Simulation summary

r2SCAN meta-GGA gives N on O's site near the interface of SiO2 on the polar faces of GaN (6.0 Å into the amorphous SiO2 from interface 2, the N face, (000-1), of GaN against SiO2, at a site bonded to 2 Si) (remark: one site in one model; shallow levels aren't counted; includes a wider rearrangement of the stack; a more oxidized form may be more stable) a charge state with minimum formation energy at the GaN VBM of 3 e and a lowest-energy charge state with the Fermi level at the GaN CBM of -1 e.
HISS predicts that O replacing a dangling-bond N atom whose three back-bonds go to Ga, near the Si$_3$N$_4$/GaN interface on the polar faces of GaN (1.1 Å from the Si$_3$N$_4$/N-face GaN(000$\bar{1}$) interface (interface 2), on the GaN side) (remark: one site in one model; shallow levels aren't counted; the carrier is trapped on other atoms nearby) has a charge state with minimum formation energy at the GaN VBM of 1 e and a lowest-energy charge state with the Fermi level at the GaN CBM of 0.00 e.